First-principles data

r2SCAN+rVV10 gives cubic Mg2Ge (110) on monoclinic SrBi2O4 (100) a work of separation of 1.06 J/m², a shortest distance across of 1.98 Å and an interface dipole of 2.47 eV. r2SCAN+rVV10 gives Fm-3m CaF2(111) on R-3m Ca2AsI(0001) a work of separation of 0.114 J/m², a shortest distance across of 3.06 Å and an interface dipole of 0.123 eV. r2SCAN+rVV10 gives tetragonal Cu2ZnSiTe4 (001) on monoclinic Ga2O3 (100) a work of separation of 0.476 J/m², a shortest distance across of 2.13 Å and an interface dipole of 0.260 eV. r2SCAN+rVV10 predicts that orthorhombic ZrSi (111) on D0a Cu3Al (001) has a work of separation of 2.78 J/m², a shortest distance across of 2.20 Å and a contact potential of -0.604 eV. r2SCAN+rVV10 gives orthorhombic Ni2Si (100) on face-centered cubic Al (110), coincidence cell 4 a work of separation of 3.78 J/m², a shortest distance across of 2.32 Å and a contact potential of 0.414 eV. r2SCAN+rVV10 predicts that tetragonal PbTiO3 (210) on tetragonal Ba2ZnN2 (001) has a work of separation of 2.05 J/m², a shortest distance across of 1.84 Å and an interface dipole of 1.61 eV. r2SCAN+rVV10 predicts that orthorhombic Pb3O4 (100) on rhombohedral SrCN2 (01-12) has a work of separation of 0.629 J/m², a shortest distance across of 2.39 Å and an interface dipole of 0.947 eV. r2SCAN+rVV10 predicts that face-centered cubic Rh (100) on B1 MgO (100) (remark: this method failed a lab check: work of separation) has a work of separation of 1.08 J/m². r2SCAN+rVV10 gives cubic HfC (100) on cubic HoTe (100) a work of separation of 1.05 J/m², a shortest distance across of 2.39 Å and a contact potential of 0.766 eV. r2SCAN+rVV10 predicts that rhombohedral Sb2Te3 (0001) on orthorhombic SiS2 (100) has a work of separation of 0.141 J/m², a shortest distance across of 3.76 Å and an interface dipole of 0.0641 eV. r2SCAN+rVV10 predicts that tetragonal K2PtCl4 (001) on rhombohedral Al2O3 (01-12) has a work of separation of 0.341 J/m², a shortest distance across of 2.50 Å and an interface dipole of -2.94 eV. r2SCAN+rVV10 predicts that Pa-3 PtAs2(100) on Pnma LaAsTe(101) has a work of separation of 0.752 J/m², a shortest distance across of 2.61 Å and an interface dipole of 1.23 eV.